Computed values

formula  functional  remark  result
P-3m1 MgBr2(0001) on P63/mmc MoS2(0001)  r2SCAN+rVV10  -  work of separation 0.240 J m⁻²; shortest interatomic distance across the interface 3.56 Å; interface dipole Δ -0.0904 eV
Ni(001) deposited on HfSiO4(101)  r2SCAN+rVV10  this method failed a lab check: a work of adhesion's change between two substrates  work of separation 1.57 J m⁻²; min(W_sep, 2γ_metal) 1.57 J m⁻²; contact angle θ 117 °
Pm-3m RuAl(110) on Fd-3m ZnGa2O4(110)  r2SCAN+rVV10  this method failed a lab check: work of separation  work of separation 1.75 J m⁻²
I-42d CuInTe2(103)/P-3m1 MgO2H2(0001)  r2SCAN+rVV10  -  work of separation 0.170 J m⁻²; shortest interatomic distance across the interface 2.74 Å; interface dipole Δ 0.277 eV
I4/mmm Ba4As2O(101)/Fm-3m MgO(100)  r2SCAN+rVV10  -  work of separation 0.471 J m⁻²; shortest interatomic distance across the interface 2.08 Å; interface dipole Δ -0.817 eV
Fm-3m RbI(100)/Fm-3m KI(100)  r2SCAN+rVV10  -  work of separation 0.316 J m⁻²; shortest interatomic distance across the interface 3.54 Å; interface dipole Δ -0.267 eV
Fm-3m NaCl(100) on I4/mmm Ba2ZrS4(001)  r2SCAN+rVV10  -  work of separation 0.334 J m⁻²; shortest interatomic distance across the interface 2.81 Å; interface dipole Δ -0.156 eV
C222_1 BaNb2O6(001)/R-3m KLaO2(0001)  r2SCAN+rVV10  -  work of separation 1.51 J m⁻²; shortest interatomic distance across the interface 2.14 Å